DFT results

TiCrAgS4 [No. 24], Ta_Ti defect, 1 in 4
functional: mBEEF
remark: doubtful: the moment doesn't fit the electron count, so bands are partly filled on this k-mesh
net spin moment of the cell: 12.77 μB
largest spin moment on one atom: 3.074 μB

lithium iron silicate [No. 31], Cu_Fe defect, 1 in 4
functional: DFT (r2SCAN)
net spin moment of the cell: 13 μB
largest spin moment on one atom: 3.609 μB

SnHfCd2O6 [No. 146], Al_Sn defect, 1 in 4
functional: r²SCAN+rVV10
net spin moment of the cell: 1 μB
largest spin moment on one atom: 0.121 μB

AsP, Ge_As defect in a sheet, 6.25% Ge
functional: DFT (r2SCAN)
net spin moment of the cell: 1 μB
largest spin moment on one atom: 0.204 μB

MnK4Br6 [No. 167], Mn_Br^0 defect, 44-atom cell
functional: DFT (r2SCAN)
net spin moment of the cell: 24 μB
largest spin moment on one atom: 4.616 μB

Ru2Rh3CoAl6 [I4/mmm], neutral Ru-on-Al antisite (next to 4 Rh and 4 Ru), 24-atom cell
functional: r²SCAN+rVV10
remark: doubtful
net spin moment of the cell: 2.721 μB

MnCs2F2Cl4 [No. 139], V_Mn^0 defect, 36-atom cell
functional: DFT (r2SCAN)
net spin moment of the cell: 13 μB
largest spin moment on one atom: 2.676 μB

ilmenite-type magnesium metasilicate, Cu_Si defect, 1 in 8
functional: optB88-vdW
net spin moment of the cell: 1 μB
largest spin moment on one atom: 0.403 μB

Cd7S2Te5 [No. 160], Cu_Cd defect (site 6 of 7), 1 in 21
functional: DFT (r2SCAN)
remark: doubtful: the moment doesn't fit the electron count, so bands are partly filled on this k-mesh
net spin moment of the cell: 0.529 μB
largest spin moment on one atom: 0.124 μB

Ge2ZrF8 [No. 12], O_F defect (site 3 of 3), 1 in 32
functional: DFT (LDA)
net spin moment of the cell: 1 μB
largest spin moment on one atom: 0.694 μB

Rb5RaK4Cu2Sb4 [Cm], close pair
functional: DFT (r2SCAN)
remark: doubtful: the moment doesn't fit the electron count, so bands are partly filled on this k-mesh
net spin moment of the cell: 1.494 μB
largest spin moment on one atom: 0.064 μB

RuCs4O4 [No. 87], Br_O defect, 1 in 16
functional: Hartree-Fock
remark: not the ground state
net spin moment of the cell: 7 μB
largest spin moment on one atom: 1.448 μB

AlInLi2Se4 [No. 121], V_Li^0 defect, 40-atom cell
functional: DFT (PBEsol)
net spin moment of the cell: 1 μB
largest spin moment on one atom: 0.111 μB

gallium(II) sulfide [No. 166], Ti_Ga defect, 1 in 14
functional: r²SCAN+D3(BJ)
net spin moment of the cell: 1 μB
largest spin moment on one atom: 0.782 μB

Al2GaIn3P6 [No. 6], V_P^0 defect (site 6 of 6), 24-atom cell
functional: HSEsol
remark: doubtful
net spin moment of the cell: 0.500 μB
largest spin moment on one atom: 0.053 μB

InGa4N5 [Cm], neutral Ga vacancy (site 3 of 4), 30-atom cell
functional: r²SCAN+D3(BJ)
net spin moment of the cell: 3 μB
largest spin moment on one atom: 0.618 μB

B20 cobalt monosilicide, Mn_Si defect, 1 in 16
functional: DFT (PBEsol)
remark: doubtful: the moment doesn't fit the electron count, so bands are partly filled on this k-mesh
net spin moment of the cell: 3.22 μB
largest spin moment on one atom: 2.917 μB

karrooite (magnesium dititanate), Si_O defect (next to 2 Mg and 2 Ti), 1 in 30
functional: r²SCAN+rVV10
net spin moment of the cell: 2 μB
largest spin moment on one atom: 0.752 μB

Hg2RbF5 [No. 71], Cu_Hg defect, 1 in 10
functional: DFT (PBEsol)
net spin moment of the cell: 1 μB
largest spin moment on one atom: 0.689 μB

NiScNO [No. 47], V_O^0 defect, 32-atom cell
functional: DFT (r2SCAN)
net spin moment of the cell: 0.000 μB
largest spin moment on one atom: 1.532 μB

Pt7Ni [Fm-3m], Co substituting for Ni, 1 in 4
functional: DFT (r2SCAN)
remark: doubtful
net spin moment of the cell: 11.99 μB

CuH6N2Br [No. 15], Te_Br defect, 25% Te
functional: rVV10
net spin moment of the cell: 1 μB
largest spin moment on one atom: 0.242 μB

vacancy-ordered double perovskite Rb2SnCl6 [Fm-3m], Sr substituting for Rb, 1 in 8
functional: DFT (PBEsol)
remark: doubtful: the moment doesn't fit the electron count, so bands are partly filled on this k-mesh
net spin moment of the cell: 0.748 μB
largest spin moment on one atom: 0.240 μB

ScZrRuIn [P4mm], Hf substituting for Sc, 1 in 8
functional: BEEF-vdW
remark: doubtful
net spin moment of the cell: 0.006 μB
largest spin moment on one atom: 0.000 μB